Computed values

## ZnV2O4 in I41/amd, Mg substituting for V, 1 in 8
HSE06 results
remark: doubtful: it includes the strain energy of another functional's geometry
substitutional energy: 1.25 eV

## Se8TiZr3 in No. 166, In_Zr, 1-in-6 replacement
rVV10 results
substitutional energy: 3.55 eV

## B4Co2FeNi in No. 6, Al_Fe, 1-in-4 replacement
HSE06 results
substitutional energy: 0.37 eV

## Co2Ga2Ge in No. 164, Si_Ga, 1-in-12 replacement
r2SCAN results
substitutional energy: -0.21 eV

## Mo2O8Zr in No. 12, Hf_Zr, 1-in-4 replacement
r²SCAN+rVV10 results
remark: doubtful: the cells may differ in a second way, such as a distortion that only some of them made, so their differences needn't come from the stated change
substitutional energy: 0.08 eV

## Nb3Au2 in I4/mmm, Mn substituting for Au, 1 in 10
SevenNet-l3i5 (machine-learned potential) results
substitutional energy: 0.28 eV

## Br4F2OsRb2 in No. 12, substitutional vanadium on the osmium site, 1-in-4 replacement
r2SCAN results
substitutional energy: -4.48 eV

## Al2BaO4 in No. 182, As_O (5-fold site), 1-in-24 replacement
vdW-DF2 results
remark: doubtful: it includes the strain energy of another functional's geometry
substitutional energy: 7.37 eV

## D019 WCo3 in P63/mmc, Sb substituting for Co, 1 in 18
PET-OMat-S (machine-learned potential) results
substitutional energy: 1.97 eV

## Mn2SiW in No. 123, Ga_Si, 1-in-8 replacement
r2SCAN results
substitutional energy: 0.91 eV

## S8Sn2TiZr in No. 10, Cl_S (next to 2 Sn and 1 Ti), 1-in-16 replacement
vdW-DF results
remark: doubtful: it includes the strain energy of another functional's geometry
substitutional energy: -1.31 eV

## Rh3ScSi7 in No. 167, As_Si (8-fold site), 1-in-28 replacement
HSE06 results
remark: doubtful: it includes the strain energy of another functional's geometry
substitutional energy: 1.15 eV

## AlGa4P3Sb2 in No. 8, In_Ga (site 2 of 4), 1-in-12 replacement
PBEsol results
substitutional energy: 0.45 eV

## Cl6TiV in No. 12, Zr_V, 1-in-4 replacement
HSE06+D3(BJ) results
remark: doubtful: it includes the strain energy of another functional's geometry
substitutional energy: -2.08 eV

## AsN2SbTi4 in No. 187, Ge_As, 1-in-4 replacement
LAK results
remark: doubtful: it includes the strain energy of another functional's geometry
substitutional energy: 0.85 eV

## GeSi in No. 8, P_Si (next to 3 Ge and 1 Si), 1-in-18 replacement
r2SCAN results
substitutional energy: 0.47 eV

## Al2Ba2CaPt7 in No. 12, Cd_Al, 1-in-6 replacement
HSE06 results
substitutional energy: 2.31 eV

## BCaIr in No. 12, Sr_Ca, 1-in-12 replacement
r2SCAN results
substitutional energy: 0.18 eV

## Ag2CuPSe4 in No. 82, Si_P, 1-in-5 replacement
r2SCAN results
substitutional energy: -1.03 eV

## FeGa in R-3m, Cu substituting for Fe (site 1 of 3), 1 in 13
PET-OMat-S (machine-learned potential) results
substitutional energy: 0.67 eV

## GaMgPd2 in No. 194, Sn_Ga, 1-in-8 replacement
AM05 results
remark: doubtful: it includes the strain energy of another functional's geometry
substitutional energy: 0.29 eV

## HfN2Zn in No. 156, Si_N (6-fold site), 1-in-18 replacement
r2SCAN results
remark: doubtful
substitutional energy: 4.66 eV

## Cd4Hg2SSe5 in No. 146, As_Hg (site 1 of 2), 1-in-4 replacement
r²SCAN+D3(BJ)-ATM results
remark: doubtful
substitutional energy: 2.24 eV

## Pb2SSe in No. 6, P_S (site 1 of 3), 1-in-12 replacement
PBEsol results
remark: doubtful
substitutional energy: 1.43 eV